Calculated properties

bare (010) surface of NiSi (space group Pnma, b < a and b < c), surface Si atom (bonded to 4 Ni and Si, and to C of the adsorbate; 0.1 Å above the adsorbate-free surface's top heavy atom; one of 2 alike) beside intact adsorbed hexafluorobutadiene, coverage 0.89 per nm² by r²SCAN+rVV10 (remark: the thin slab distorts; the surface is metastable, as it has a lower form; at best metastable, as a reacted form is lower) => d_min(Si–Ni) 2.27 Å, Si-Ni bond length (max) 2.43 Å, length of the Si–Si bond 2.47 Å, surface–adsorbate Si–C bond length 1.97 Å